First-principles data

Within LAK, Ga2 Hf1 O2 Ti5 in #38 (remark: doubtful: it includes the strain energy of another functional's geometry) is found to have a formation energy per atom of -1.4 eV/atom.
Within HSE06 hybrid DFT, As1 Cs1 K2 O4 in #121 is found to have a formation energy per atom of -1.7 eV/atom.